Computed values

| compound | case | method | remark | result |
|---|---|---|---|---|
| amorphous InGaZnO4 of low density (5.24 g/cm³) | Zn atom (neighbours O at 1.84, 1.90 and 1.96 Å; nearest metal In at 2.83 Å; 2.94 Å from the defect) at an O vacancy (charge +2; the missing O was bonded to 1 In, 1 Ga and 1 Zn; nearest metals In at 2.6 Å, Zn at 2.9 Å and Zn at 3.4 Å) | HSE06 ΔSCF on r2SCAN geometries | not checked against measurements; a learned potential made the glass; includes a lasting rearrangement of the glass; without the cell's charged background, about 0.2 eV higher per unit of positive charge | EB(Zn 2p) − ⟨EB(Zn 2p, defect-free film)⟩ 0.87 eV |
| amorphous In-Ga-Zn-O (In:Ga:Zn = 1:1:4) | Zn atom (neighbours O at 1.88, 1.95, 1.99 and 2.00 Å; nearest metal Zn at 2.70 Å; 3.9 Å from the defect) at interstitial H (charge +1; as a hydroxyl; nearest metals Zn at 2.5 Å, In at 2.6 Å, Ga at 2.7 Å, In at 2.8 Å and Zn at 2.9 Å) | r2SCAN ΔSCF | not checked against measurements; a learned potential made the glass; without the cell's charged background, about 0.2 eV higher per unit of positive charge | EB(Zn 2p) − ⟨EB(Zn 2p, defect-free film)⟩ -0.53 eV |
| amorphous In-Zn oxide (In:Zn = 1:5) | Zn atom (with a share of the trapped electrons; neighbours O at 1.93, 2.01 and 2.13 Å; nearest metal Zn at 2.66 Å; 1.6 Å from the defect) at an O vacancy (charge 0; the missing O was bonded to 1 In and 3 Zn; nearest metals Zn at 1.6 Å, Zn at 1.7 Å, In at 2.2 Å, Zn at 2.6 Å and Zn at 3.1 Å) | LAK ΔSCF on r2SCAN geometries | not checked against measurements; a learned potential made the glass | EB(Zn 2p) − ⟨EB(Zn 2p, defect-free film)⟩ -0.04 eV |
| wurtzite zinc oxide | v(O)–Ag(Zn) complex, charge -1, atom: Zn with 3 O at 2.00 to 2.02 Å and 1 Ag at 2.55 Å, 1.8 Å from the defect | HSE06 ΔSCF on r2SCAN geometries | such values missed their lab check, which had only other elements | Zn 2p core-level binding energy shift from the defect-free crystal -0.22 eV |
| amorphous In-Ga-Zn oxide (In:Ga:Zn = 1:3:6) | Zn atom (neighbours O at 1.93, 1.97 and 2.00 Å; H at 1.67 Å; nearest metal Zn at 2.80 Å; 1.67 Å from the defect) at interstitial H (charge -1; as H on metal; nearest metals Zn at 1.7 Å, In at 1.9 Å, Zn at 2.8 Å, Zn at 2.9 Å and Zn at 3.2 Å) | LAK ΔSCF on r2SCAN geometries | not checked against measurements; a learned potential made the glass; usually not the lowest form at this charge; without the cell's charged background, about 0.2 eV higher per unit of positive charge | EB(Zn 2p) − ⟨EB(Zn 2p, defect-free film)⟩ 0.12 eV |
| amorphous SiO2/amorphous InGaZnO4 heterostructure | Zn atom (bonded to 4 O at 1.96 to 2.08 Å; 4.4 Å from the defect's centre; 4.1 Å into the amorphous InGaZnO4 from the interface) at a Ga vacancy with added H (charge +1; spin moment 1 μB; 2.8 Å into the amorphous InGaZnO4 from the interface) in a stack | r2SCAN ΔSCF on HSE06 geometries | atoms' shifts narrowly missed their lab check; one small model of the interface; the mean of any spin-split line; includes a wider rearrangement of the stack | zinc 2p binding energy minus its average over the interior of the amorphous InGaZnO4 lacking the defect 0.62 eV |
| amorphous Al2O3/amorphous In3GaZn2O8 heterostructure | Zn atom (bonded to 3 O at 1.88 to 2.21 Å and 1 N at 1.98 Å; bonded to the added N; 0.2 Å into the amorphous In3GaZn2O8 from the interface) at an O vacancy with added NH (charge 0; 1.1 Å into the amorphous In3GaZn2O8 from the interface) in a stack | r2SCAN ΔSCF on HSE06 geometries | atoms' shifts narrowly missed their lab check; one small model of the interface | XPS binding-energy shift of Zn 2p from the same atom's defect-free value -0.32 eV |
| amorphous In-Ga-Zn-O (In:Ga:Zn = 4:2:3) | Zn atom (neighbours O at 1.96, 1.96 and 1.98 Å; H at 1.65 Å; nearest metal Ga at 3.03 Å; 1.65 Å from the defect) at an O vacancy holding one H (charge -1; as H on metal; the missing O was bonded to 1 In, 1 Ga and 1 Zn; nearest metals Ga at 1.4 Å, In at 1.8 Å, Zn at 2.2 Å, In at 3.2 Å and Zn at 3.3 Å) | HSE06 ΔSCF on r2SCAN geometries | not checked against measurements; a learned potential made the glass; it may ionize in a larger cell; metals trap two of the electrons, and in HSE06 such forms are almost never as stable as charge +1; without the cell's charged background, about 0.2 eV higher per unit of positive charge | EB(Zn 2p) − ⟨EB(Zn 2p, defect-free film)⟩ -0.23 eV |